crystal & symmetry & system & theory & remark & result & experiment \\
\hline
CsCl-type RhAl & - & - & LDA & without LO-TO splitting & ω$_{max}$(Γ) 294 cm-1 & - \\
Sm$_{2}$O$_{2}$S & P$\bar{3}$m1, no. 164 & - & mTASK & - & calculated band-gap energy 0.00 eV & - \\
Cd$_{6}$S$_{4}$TeSe & Cm, no. 8 & - & DD-r2SCANH & - & calculated band-gap energy 2.32 eV & - \\
GaAl$_{2}$Bi$_{3}$ & Pmn2$_{1}$, no. 31 & - & PBEsol & - & K$_{0}$ 43 GPa & - \\
Co$_{3}$PtGeSi$_{3}$ & R3, no. 146 & cell parameters taken from Co$_{3}$NiGeSi$_{3}$ & HSE06 & - & calculated band-gap energy 0.00 eV & - \\
Zr$_{2}$C & C2/m, no. 12 & - & r2SCAN+rVV10 & - & average DOS within approximately ±0.4 eV of the Fermi level 0.554 states/eV per atom & - \\
SrAl$_{2}$S$_{4}$ & I422, no. 97 & - & HISS & - & K$_{0}$ 40 GPa & - \\
LiTaPtCd & F$\bar{4}$3m, no. 216 & - & mTASK & - & conduction-band effective mass 0.68 mₑ & - \\
HfTi4S4Se6 & P3m1 & -3.6% uniaxial strain along [1-100] & r2SCAN+rVV10 & - & average DOS within approximately ±0.4 eV of the Fermi level 0.273 states/eV per atom & - \\
CaSnTe2 & P4/mmm & - & SevenNet-l3i5 (machine-learned potential) & - & K$_{0}$ 33 GPa & - \\
ZrTiPd2Cu2In2 & P-4m2 & - & SevenNet-0 (machine-learned potential) & - & wavenumber of the lowest-lying optical phonon at the Brillouin zone centre (negative if imaginary) -43.96 cm-1 & - \\
Cs4Au2BiSb & Amm2 & - & r2SCAN+rVV10+SOC & - & calculated min. direct gap 1.300 eV & - \\
Cd$_{5}$Hg$_{3}$S$_{8}$ & P3m1, no. 156 & - & r2SCAN & - & V/N 25.6 Å³ per atom & - \\
SrSn2Te3 & P-3m1 & - & WC & - & calculated band-gap energy 0.63 eV & - \\
AlBN2 & Pm & at 2.5 GPa & r2SCAN+rVV10 & - & calculated band-gap energy 1.93 eV & - \\
AlCu & I4$_{1}$/amd, no. 141 & - & LDA & - & ΔE$_{f}$ -0.14 eV per atom & AlCu (C2/m): formation enthalpy = -0.212 eV/atom (298 K) \\